Calculated properties

## loss of O⁻ from POBr2 on gas-phase electron attachment to leave neutral PBr2
CCSD(T)//ωB97X-D3(BJ) results
remark: not checked against measurements
thermochemical threshold at 0 K: 3.41 eV